First-principles data

Compound	Symmetry	System	Functional	Remark	Result
TaRhPt	P63/mmc	same cell size and shape as TaRhCo	r²SCAN	-	density of states within about 0.2 eV of the Fermi level 0.453 states/eV per atom
Ta2WNb	F-43m	on the lattice of Ta2WMo	PBEsol	-	density of states within about 0.2 eV of the Fermi level 0.968 states/eV per atom; mean Fermi velocity 6.637 10⁵ m/s
Ti4WRu3	P4/mmm	same cell size and shape as Ti4WCo3	r²SCAN	doubtful	density of states within about 0.2 eV of the Fermi level 0.501 states/eV per atom
CoAuIn	Imma	-	OFR2	-	density of states within about 0.2 eV of the Fermi level 0.841 states/eV per atom
Ir2Cu2Pd	R-3m	-	mBEEF	-	density of states within about 0.2 eV of the Fermi level 0.705 states/eV per atom
LaAg	Pm-3m	on the lattice of LaIn	SCAN	-	density of states within about 0.2 eV of the Fermi level 0.745 states/eV per atom; mean Fermi velocity 5.702 10⁵ m/s
Sr2PtPd3	R-3m	biaxial ε∥ = +1.6%, (10-10) plane	HSE06	-	density of states within about 0.2 eV of the Fermi level 0.301 states/eV per atom; energy relative to the unstrained cell 4.763 meV/atom; mean in-plane stress, positive in tension 2.304 GPa
MoZr2TiN4	Cmmm	-	PBEsol	-	density of states within about 0.2 eV of the Fermi level 0.378 states/eV per atom; shear modulus (Hill average) 164.2 GPa; Young's modulus (Hill average) 415.1 GPa; Poisson's ratio (Hill average) 0.264; longitudinal speed of sound in a polycrystal 8.315 km/s; transverse speed of sound in a polycrystal 4.709 km/s